Computed values

According to GGA-PBEsol, Ag1 Au2 Cu1 Sn4 in P2/m has a mass per unit volume of 10.07 g/cm3, a mean nearest-neighbor separation of 2.729 Å, an a of 5.417 Å, a b of 4.273 Å, a length of lattice vector c of 7.407 Å and a cell angle beta (conventional cell) of 90.35 degrees.